Computed values

Q: What does PBEsol+DMFT give for a neutral W vacancy in V2W2CN3 (Fmm2) (24-atom cell)?
A: The highest long-lived on-site d-electron moment in the paramagnetic (PM) phase is 0.490 Bohr magnetons and the max. instantaneous d moment is 1.763 Bohr magnetons.